DFT results

* amorphous In-Ga-Zn oxide (In:Ga:Zn = 4:1:1), O atom (bonded to 3 In; 3.25 Å from the defect) at an O vacancy holding one H (charge -1; as H on metal; the missing O was bonded to 1 In and 2 Ga; nearest metals Zn at 1.7 Å, In at 1.8 Å, In at 2.3 Å, In at 2.4 Å and Ga at 3.5 Å): LAK on r2SCAN geometries (remark: such values missed their lab check; a learned potential made the glass; metals trap two of the electrons, and in HSE06 such forms are almost never as stable as charge +1) electric quadrupole coupling constant C_Q of the O-17 nucleus 4.91 MHz
* InGaZnO4 quenched into the amorphous state at 3 K ps⁻¹, O atom (bonded to 2 Ga and 1 Zn; 3.02 Å from the defect) at an O vacancy holding one H (charge -1; as H on metal; the missing O was bonded to 1 Ga and 3 Zn; nearest metals Zn at 2.0 Å, Ga at 2.0 Å, In at 2.1 Å, Zn at 2.8 Å and Ga at 2.9 Å): HSE06 on r2SCAN geometries (remark: such values missed their lab check; a learned potential made the glass; metals trap two of the electrons, and in HSE06 such forms are almost never as stable as charge +1) electric quadrupole coupling constant C_Q of the O-17 nucleus 4.90 MHz
* CH2NH2_ads → CH2NH_ads + H_ads on silicon-terminated tetragonal WSi2(112): rev-vdW-DF2 TS N···H distance (bond cleavage) 1.47 Å, absolute value of the transition-state imaginary frequency, frozen slab 1346 cm^-1, net QTAIM charge on the adsorbate in the transition state -1.14 e, ΔZPE‡ (forward) -0.20 eV
* Ir(111), with a quarter layer of O in fcc hollows (2×2), Al atom (in CH3AlCl; bonded to Cl and C, and to O and 2 Ir of the surface) of reacted AlMe2Cl (split into CH3AlCl (on Ir and O) and CH3 (on O)), coverage 0.98 per nm²: r2SCAN on r2SCAN+rVV10 geometries (remark: other products may be lower) initial-state Bader charge of Al (no core hole) 2.33 e, net Bader charge of the core-ionized aluminum atom, core-hole charge included 2.05 e, screening electrons gained by the adsorbate with the core hole (Bader count, which overstates charge transfer) 1.13
* amorphous SiO2 with 4.1 OH groups/nm², N atom (in C11H24HfN3; bonded to H, 2 C and Hf; donating an H bond to O) of reacted HfCp(NMe2)3 (turned into C11H24HfN3 (with H from the slab, on O)), adsorption density 0.69 nm⁻²: r2SCAN on r2SCAN+rVV10 geometries (remark: one small patch, and a learned potential made the glass; the surface is metastable, as it has a lower form; other products may be lower) initial-state Bader charge of N (no core hole) -1.17 e, net Bader charge of the core-ionized nitrogen atom, core-hole charge included -1.17 e, screening electrons gained by the adsorbate with the core hole (Bader count, which overstates charge transfer) 0.06
* N_O defect in a-Ga-Zn-O (Ga/Zn = 2/1), for EF at the conduction band minimum and ½N2 and ½O2 reservoirs, at the oxygen site formerly bound to gallium at 1.89, 1.93 and 1.96 Å: HISS (remark: a learned potential made the glass; not checked against measurements, and a related check on crystals missed; a single hole may be bound too weakly; one site in one model) formation energy at charge 0 4.75 eV
* Ruddlesden-Popper Sr2TiO4 with 1 K for Sr and 1 Ta for Ti in 4 formula units, lowest arrangement found, stress-free, space group Pmm2: r2SCAN+rVV10 (remark: not checked against measurements) average Ta bond length 1.972 Å, minimum first-shell bond length R_min of Ta 1.954 Å, effective number of nearest neighbors around Ta 5.9, Δr_max(Ta) from the ideal site 0.04 Å, Δr_max(O) from the ideal site 0.08 Å
* (100) silicon with a 2×1 dimer reconstruction and every dimer atom singly F-terminated, etch step (*Si)2(*SiF)SiF + MeOH(g) → (*Si)2(*SiF)Si(OCH3) + HF(g) (MeOH replacing F), 1.18 nm² supercell: transition-state theory on rev-vdW-DF2//r2SCAN+rVV10 (remark: r2SCAN+rVV10 missed its lab check on barriers) log₁₀ of the barrier-crossing rate (s⁻¹ per free site) from the gas phase at 25 °C and 1 Torr -2.2, log₁₀ of the barrier-crossing rate (s⁻¹ per free site) from the gas phase at 250 °C and 1 Torr -0.6, log₁₀ of the barrier-crossing rate (s⁻¹ per free site) from the gas phase at 600 °C and 1 Torr 0.4, common logarithm of the rate coefficient in s⁻¹ for crossing the barrier from the adsorbed state at 25 °C 1.2, common logarithm of the rate coefficient in s⁻¹ for crossing the barrier from the adsorbed state at 250 °C 6.0, common logarithm of the rate coefficient in s⁻¹ for crossing the barrier from the adsorbed state at 600 °C 8.5
* single Mo adatom on Ta(110) with 0.25 ML Si substituted into the top layer: transition-state theory on PBEsol with r2SCAN+rVV10's prefactor (remark: not checked against measurements; the added element's arrangement is assumed) hopping rate per path in the easiest direction at 25 °C 1.3e-18 s⁻¹, hopping rate per path in the easiest direction at 100 °C 1.8e-12 s⁻¹, hopping rate per path in the easiest direction at 250 °C 2e-05 s⁻¹, hopping rate per path in the easiest direction at 400 °C 0.16 s⁻¹
* Sb-substituted polar orthorhombic Hf0.5Zr0.5O2 with Sb on 12.5% of cation sites and 3.12% of the O sites vacant to compensate it, zero stress, one Hf14Zr14Sb4O62 SQS supercell, coherent switching path through the t-phase: DFT-PBEsol (remark: not checked against measurements) energy barrier for polarization reversal 46.2 meV per formula unit, E_reversed − E_initial (dopants fixed in place) 25.8 meV per formula unit, Ps along c (ΔP/2) 38.4 μC/cm²
* amorphous HfO2 with 6.7 OH/nm², reaction O-H* + Hf(NEtMe)4 → O-Hf(NEtMe)3* + HNEtMe (Hf(NEtMe)4 = tetrakis(ethylmethylamido)hafnium) at a full inhibitor layer of acetylacetone (enol) (bound by Hacac + OH* → C5H7O2* + H2O; 3.3 per nm²), 1.19 nm² surface unit cell: rev-vdW-DF2//r2SCAN+rVV10 (remark: not checked against measurements; a surface atom is drawn up, over an unknown barrier; an unconfirmed saddle; one patch of a glass that a learned potential made) transition-state energy relative to the separated reactants 1.39 eV, ΔETS = ETS(with inhibitor) − ETS(without inhibitor), best site on each surface 3.15 eV
* GeO2 [I41/amd]: DFT-PBEsol (remark: the same calculation in r2SCAN+rVV10 missed its lab check) low-frequency dielectric constant (at 0 K) 12
* wurtzite AlN [P63mc], vacancy of Al next to a vacancy of N, charge -1, spin 1/2, about Cs symmetry, nucleus: N with 4 Al at 1.84 to 1.93 Å, 3.13 Å from the atom with the most spin, mean of 2 alike: PBEsol on HSE06 geometries isotropic hyperfine parameter A_iso of ¹⁴N 5.60 MHz, ¹⁴N anisotropic hyperfine constant b (A∥ = a + 2b) 1.51 MHz, quadrupolar coupling constant CQ for nitrogen-14 0.44 MHz, atomic spin population (Voronoi partitioning) 0.031 electrons
* ordinary-density a-SiO2 from a bond-switching model, with one extra Cu atom, EF at midgap: PBEsol on r2SCAN geometries (remark: not checked against measurements; the glass is a bond-switching model) lowest-energy charge state 1 e
* amorphous phase of In-Ga-Zn-O with 2:2:1 cation stoichiometry, O atom (bonded to 3 Ga; 2.76 Å from the defect) at interstitial H (charge -1; as H on metal; nearest metals In at 1.7 Å, Ga at 2.5 Å, Ga at 2.6 Å, Ga at 3.3 Å and Ga at 3.3 Å): LAK on r2SCAN geometries (remark: such values missed their lab check; a learned potential made the glass; the structure isn't a minimum in HSE06; usually not the lowest form at this charge) electric quadrupole coupling constant C_Q of the O-17 nucleus 5.08 MHz
* wurtzite-type GaN doped with magnesium on 2.08% of the cation sites and oxygen on 2.08% of the anion sites, fully relaxed, single Ga47MgN47O SQS: DFT-HSE06 (remark: the same calculation in r2SCAN+rVV10 missed its lab check) εxx^∞ (x ⊥ c) 5.04, electronic dielectric constant along [0001] 5.17
* MoF6/Si2Cl6/H2 thermal ALD of Mo3Si (dosed in that order) on Si-terminated Mo3Si(110), doses: 10 Pa for 2 s then 100 Pa for 10 s then 100 Pa for 10 s, with 5 s purges: a mean-field microkinetic model on rev-vdW-DF2 (worse than guessing on published processes) (remark: this model missed its lab check; saturation is unsure, as dense layers rebuild the surface; self-limited growth, off the film's composition) net Mo growth per cycle at 300 °C 0.22 atoms/nm², net Si growth per cycle at 300 °C 0.00 atoms/nm², net Mo growth per cycle at 400 °C 1.5 atoms/nm², net Si growth per cycle at 400 °C 0.00 atoms/nm²
* non-crystalline In-Zn oxide of metal composition In:Zn = 1:3, O atom (bonded to 2 In and 2 Zn; 3.37 Å from the defect) at an O vacancy (charge 0; the missing O was bonded to 4 Zn; nearest metals Zn at 1.5 Å, Zn at 1.9 Å, Zn at 2.2 Å, Zn at 2.3 Å and Zn at 3.3 Å): HSE06 on r2SCAN geometries (remark: such values missed their lab check; a learned potential made the glass; includes a lasting rearrangement of the glass) electric quadrupole coupling constant C_Q of the O-17 nucleus -0.80 MHz
* O vacancy in amorphous Ga–Zn–O with a cation ratio Ga:Zn of 1:1, site-averaged: DFT-HSE06 (remark: a learned potential made the glass; not checked against measurements; the RPA puts such levels lower in energy) (0/2+) defect level below the bottom of the conduction band 0.42 eV, energy separation EC − ET for the +2/0 transition, each charge state having made any downhill hop 0.20 eV, E_CBM − E(+2/0) with both charge states at the same site 0.66 eV
* tetragonal (P42/nmc) HfO2 with Cr on 6.25% of the cation sites and compensating vacancies on 1.56% of the O sites, stress-free, one quasi-random Hf30Cr2O63 cell: r2SCAN+rVV10 (remark: the tetragonal cell is distorted, and is tetragonal only on average) volumetric mass density 10.084 g/cm³, effective polar vibrational mode frequency 164 cm^-1
* Al0.25Ga0.75N capped with Si3N4 on its polar surfaces, N atom (bonded to 4 Ga at 1.94 to 1.96 Å; 5.9 Å into the Al0.25Ga0.75N from the interface at the N face (000-1) of Al0.25Ga0.75N) in a stack: DFT-HSE06 (remark: one small model of the interface) N IAO charge (ground state) -0.85 e
* amorphous phase of In-Ga-Zn-O with 4:2:3 cation stoichiometry, O atom (bonded to 1 In, 1 Ga and 2 Zn; 3.16 Å from the defect) at an O vacancy (charge 0; the missing O was bonded to 1 In, 1 Ga and 2 Zn; nearest metals Ga at 1.7 Å, Zn at 1.9 Å, Zn at 2.0 Å, In at 2.9 Å and Ga at 3.2 Å): LAK on r2SCAN geometries (remark: such values missed their lab check; a learned potential made the glass) electric quadrupole coupling constant C_Q of the O-17 nucleus 3.73 MHz
* zinc blende aluminum phosphide, substitutional Ta impurity at the Al site: r2SCAN with HSE06 band edges (remark: such peaks were too low in GaN) vertical emission energy for radiative hole capture by the 0 state 1.21 eV
* orthorhombic Hf0.5Zr0.5O2 film between (001)-oriented tungsten electrodes, with 6.0 extra oxygen atoms per square nanometer, Hf atom (bonded to 7 O at 2.04 to 2.40 Å; 3.0 Å into the orthorhombic Hf0.5Zr0.5O2 from the electrode's outer plane that the polarization points away from) in a stack: LAK ΔSCF on r2SCAN geometries (remark: atoms' shifts narrowly missed their lab check; one small model of the interface; the stack has a lower, rebuilt form; the shift's zero is unsure by a few tenths of an eV; the frozen core made Hf's shifts 21% too large in test molecules) Hf 4f core-level shift relative to the mean binding energy in orthorhombic Hf0.5Zr0.5O2 3 to 5.5 Å from the metal -0.22 eV
* interstitial Ca atom in a-SiOₓ (x = 1.5), lowest-energy site per supercell, averaged over supercells: DFT-r2SCAN (remark: not checked against measurements; the glass is a bond-switching model) (+/2+) defect level above the top of the valence band 1.50 eV
* an adlayer of EtCp on Si-terminated CoSi2(111), 1.12 nm² cell: RPBE//rev-vdW-DF2 (remark: not checked against measurements) E_f per adsorbate at 0.9 nm⁻² (average, referenced to CH4(g) and H2(g)) 8.43 eV, E_f per adsorbate at 1.8 nm⁻² (average, referenced to CH4(g) and H2(g)) 8.63 eV, E_f per adsorbate at 2.7 nm⁻² (average, referenced to CH4(g) and H2(g)) 8.73 eV, E_f per adsorbate at 3.6 nm⁻² (average, referenced to CH4(g) and H2(g)) 8.90 eV
* indium-doped wurtzite GaN (16.7% of cation sites), (0001) film, -2% biaxial strain, one Ga40In8N48 SQS: r2SCAN+rVV10 (remark: this method missed its lab check) εxx^∞ (x ⊥ c) 5.57, electronic dielectric constant along [0001] 5.92
* an isolated pair of neutral Ni and Tl atoms, lowest electronic state found, classical scattering by the repulsive part of the potential, by centre-of-mass energy: scalar-relativistic CCSD(T) (remark: not checked against measurements; less sure, as one determinant describes the pair poorly) diffusion cross-section Q⁽¹⁾ at E = 100 eV 4.70 Å², diffusion cross-section Q⁽¹⁾ at E = 300 eV 3.00 Å²
* hexagonal Ru (ruthenium) [No. 194], kink in the alternating A- and B-type close-packed steps on the (0001) surface, unreconstructed, from vicinal (-1 3 -2 18), kink spacing 6.7 Å, terrace width 8.4 Å, averaged over A and B steps: DFT-PBEsol reduction in kink energy due to relaxation 15 meV, number of missing neighbors within 3.15 Å per kink, in excess of those of the straight step 1
* the reaction Ti(CH3)2Cp2(g) + 2 SiH2I2(g) → TiSi2(s) + 12/5 CpH(g) + 4/5 H2(g) + 4 HI(g): rev-vdW-DF2 (remark: this method missed its lab check, putting depositions too far uphill) ΔE_rxn (electronic) 3.54 eV, Gibbs free energy of reaction at 200 °C and 1 bar partial pressure of each gas 0.57 eV, Gibbs free energy of reaction at 300 °C and 1 bar partial pressure of each gas 0.04 eV, Gibbs free energy of reaction at 400 °C and 1 bar partial pressure of each gas -0.49 eV
* reaction CH2CCH* + O* → CHCCH* + OH* on the W(110) surface: r2SCAN+rVV10//rev-vdW-DF2 (remark: not checked against measurements) energy change of the surface reaction, each species adsorbed on its own 1.03 eV
* hydrogen-terminated 4H-SiC(0001) with a single Si–H bond on every outermost Si atom, surface Si atom (bonded to 3 C, and to O of the adsorbate; level with the adsorbate-free surface's top heavy atom) beside reacted H2O2 (split into OH (with H from the slab, on Si) and H2O (with no bond to the surface)), adsorption density 1.02 nm⁻²: r2SCAN ΔSCF on r2SCAN+rVV10 geometries (remark: other products may be lower) EB(Si 2p3/2) (adsorbate-free surface E_vac = 0, calibrated to one experimental line) 105.91 eV, silicon 2p3/2 core-electron binding energy shift (ΔCEBE) from the same level in the substrate 0.28 eV, initial-state contribution to the Si 2p3/2 core-level shift relative to the substrate peak -0.12 eV, ΔBE_final(Si 2p3/2) vs. substrate peak 0.40 eV